formula	case	functional	remark	E$_t$ − E$_v$ (+5/0), a-InGaZnO$_4$ [eV]
N_O near the a-SiO$_2$/a-InGaZnO$_4$ interface	at a depth of 0.8 Å in amorphous InGaZnO$_4$ from interface 1, with 1 Ga, 1 In and 1 Si nearest neighbors	TASK	one site in one model; a metastable level in HSE06; includes a wider rearrangement of the stack; not converged with the cell's size; an unsure charge correction; the same calculation in HSE06 missed its lab check	1.26